First-principles data

r2SCAN gives Ti3Zn2N(221) surface [P4132] a surface energy of 2.07 J/m².
r2SCAN gives antifluorite Li2Te(111) surface [Fm-3m] a surface energy of 0.26 J/m².
r2SCAN+rVV10 predicts that orthorhombic CdP2(011) surface (remark: may be polar) has a surface energy of 0.80 J/m².
r2SCAN predicts that TiOsGe(101) surface [Ima2] has a surface energy of 1.88 J/m².
r2SCAN+D4 gives P4S10(10-1) surface [P-1] a surface energy of 0.11 J/m².
r2SCAN gives Ti2V3C4(101) surface [C2/m] a surface energy of 2.13 J/m².
r2SCAN+rVV10 predicts that LiYS2(10-14) surface [R-3m] has a surface energy of 0.65 J/m².
r2SCAN+rVV10 predicts that BaCa2P2(0001) surface [P-3m1] has a surface energy of 0.68 J/m².